Formula, Symmetry, System, Method, Electronic density of states near the Fermi level (within about 0.4 eV) [states/eV per atom], E_strained − E_unstrained [meV/atom], Uniaxial stress σ (positive in tension) [GPa]
Ta2WMoSe8, P-6m2, -1.6% uniaxial strain along [11-20], r2SCAN+D3(BJ), 0.346, 2.998, -2.797